{"formula": "2H-SiC", "case": "+1.5% shear strain between [1-100] and [11-20]", "xc": "DFT-HSE06", "calculated band gap [eV]": 3.2, "lab value": "unstrained SiC (2H, P63mc): band gap = 3.2 eV"}
{"formula": "GeSi5", "sg": "No. 156", "case": "at 0.5 GPa", "xc": "M11", "calculated band gap [eV]": 5.1}